First-principles data

[r2SCAN meta-GGA] zirconium niobium carbide (ZrNb3C4) [Pm-3m, #221]: formation enthalpy = -0.7 eV/atom